PBE predicts that an ultrathin sheet of Ga3Te2Se (+4.5% biaxial strain in its plane) (remark: doubtful) has an E_vac − E_CBM of 4.29 eV. PBEsol gives a sheet of AlGa5Se6 (remark: doubtful) an E_vac − E_CBM of 3.93 eV. HSE06@PBE predicts that an ultrathin sheet of GeSb2Te4 (+2% uniaxial strain along a shortest lattice vector) has an E_vac − E_CBM of 4.13 eV. optB88-vdW gives an ultrathin sheet of PtSnS2Se2 (+2.4% biaxial strain in its plane) an E_vac − E_CBM of 5.05 eV. HSE06 gives an ultrathin sheet of TlBr an E_vac − E_CBM of 2.17 eV. HSE06@PBE gives an ultrathin sheet of ordered WSe0.5Te1.5 (remark: doubtful) an E_vac − E_CBM of 3.42 eV. PBE0@PBE gives a sheet of Bi5SbSeTe8 (+1.5% uniaxial strain along a shortest lattice vector) an E_vac − E_CBM of 4.15 eV. r2SCAN gives a sheet of SnGeRhVTe6 (+1.2% biaxial strain in its plane) (remark: doubtful) an E_vac − E_CBM of 4.76 eV. WC predicts that an ultrathin sheet of GeP (+2.25% biaxial strain in its plane) has an E_vac − E_CBM of 4.13 eV. r2SCAN predicts that an ultrathin sheet of PbO has an E_vac − E_CBM of 2.20 eV. HSE06 predicts that a sheet of InTe (+2% biaxial strain in its plane) has an E_vac − E_CBM of 4.13 eV. PBEsol gives an ultrathin sheet of Sb2Se2Te (remark: doubtful) an E_vac − E_CBM of 4.77 eV. PBEsol gives a sheet of Sb an E_vac − E_CBM of 3.65 eV. PBE gives an ultrathin sheet of MoCu2S4 an E_vac − E_CBM of 4.41 eV. LDA predicts that a sheet of ZrNBr (+1% biaxial strain in its plane) has an E_vac − E_CBM of 5.06 eV. RPBE predicts that an ultrathin sheet of ordered HfSe0.75S1.25 (+2.4% biaxial strain in its plane) has an E_vac − E_CBM of 4.92 eV.